Calculated properties

Formula, Symmetry, Case, Functional, Remark, Result
GeNaO4Y, Pnma, window: 700 1400, r2SCAN, -, Raman shift of the strongest line from 700 to 1400 cm⁻¹ 784 cm^-1; scattering efficiency S of the strongest band at Raman shifts from 700 to 1400 cm⁻¹ 73.5 10⁻⁹ per cm and steradian; Raman efficiency summed over all non-longitudinal modes between 700 and 1400 cm⁻¹ 132.8 10⁻⁹ per cm and steradian; Raman area ratio A_peak/A_total (strongest peak within 700–1400 cm⁻¹ over full spectrum) 28 %; maximum zone-center phonon frequency without the nonanalytic correction 839 cm^-1
AlO6SeY, P312, window: 700 1400, r2SCAN, -, Raman shift of the strongest line from 700 to 1400 cm⁻¹ 746 cm^-1; scattering efficiency S of the strongest band at Raman shifts from 700 to 1400 cm⁻¹ 277.7 10⁻⁹ per cm and steradian; Raman efficiency summed over all non-longitudinal modes between 700 and 1400 cm⁻¹ 328.7 10⁻⁹ per cm and steradian; integrated intensity of the dominant Raman line in the 700 to 1400 cm⁻¹ window normalised to the sum over all lines above 50 cm⁻¹ (LO lines excluded) 47 %; maximum zone-center phonon frequency without the nonanalytic correction 746 cm^-1
BaHfO8V2, P-3m1, -, r2SCAN, with a line 86% as strong at 780 cm⁻¹, Raman shift of the strongest line from 700 to 1400 cm⁻¹ 956 cm^-1